Within DFT-r2SCAN, LaYRu [P-62m] is found to have an electrons per atom (filled shells, La 5d) of 2.1, a band centre from the Fermi level (filled shells, La 5d) of -1.95 eV, an electrons per atom (filled shells, La 4f) of 0.2, a band centre from the Fermi level (filled shells, La 4f) of -1.49 eV, an electrons per atom (filled shells, Y 4d) of 1.9 and a band centre from the Fermi level (filled shells, Y 4d) of -1.89 eV.
Y2Co3Si5 [Ibam] was studied in DFT-r2SCAN, where its states at the Fermi level per eV per atom of its element (Y 4d) equals 0.46, its states at the Fermi level per eV per atom of its element (Co 3d) equals 0.70 and its states at the Fermi level per eV per atom of its element (Si 3p) equals 0.22.